First-principles data

SevenNet-0 (machine-learned potential) predicts that trigonal C6Cr2Ta3V in P3, No. 143 has a formation energy of -0.02 eV per atom.
PBEsol predicts that tetragonal AlCoNiTa in P4mm, No. 99 (remark: doubtful: it includes the strain energy of another functional's geometry) has a formation energy of -0.41 eV per atom.
r2SCAN+rVV10 gives tetragonal ordered SnTe0.5Se0.5 in P4/mmm, No. 123 a formation energy of -0.33 eV per atom.
PBE predicts that monoclinic Au3Ni3Sn2 in Pm, No. 6 (remark: doubtful: it includes the strain energy of another functional's geometry) has a formation energy of -0.01 eV per atom.